CdHgSe$_2$ (space group P-4m2), +0.5% biaxial strain in the (001) plane
functional: Stillinger-Weber (force field)
lowest optical phonon at the zone centre (negative if imaginary): 82.20 cm⁻¹

Hf$_2$Ti$_2$CN$_3$ (space group Cm), +0.8% biaxial strain in the (001) plane
functional: PBE
calculated band gap: 0.00 eV

Li$_2$Ag$_3$FeF$_8$ (space group R-3m)
functional: PBE+U
lattice constant a: 6.030 Å
lattice constant c: 18.37 Å

RbKBi$_2$O$_4$ (space group C2)
functional: PBE
hole mass (harmonic mean over directions): 1.533 m_e

GeSi$_2$C$_2$Sn (space group P3m1), +2.25% biaxial strain in the (0001) plane
functional: PET-OMat-S (machine-learned potential)
volume: 16.3 Å³/atom

Pt$_2$Se$_3$Te (space group P3m1), -1.6% biaxial strain in the (0001) plane
functional: rev-vdW-DF2
lattice constant a: 3.606 Å
lattice constant c: 11.50 Å
density: 9.676 g/cm³
mean distance to the nearest neighbour: 2.602 Å
shortest distance from Te to its first shell of neighbours: 2.700 Å
longest distance from Te to its first shell of neighbours: 2.700 Å

WS3 (space group Pm-3m), +1.5% biaxial strain in the (001) plane
functional: SevenNet-0 (machine-learned potential)
energy relative to the unstrained cell: 8.064 meV/atom
mean in-plane stress, positive in tension: 3.237 GPa

Ga$_7$Sb$_4$As$_3$ (space group R3m)
functional: PBE
formation energy: -0.21 eV/atom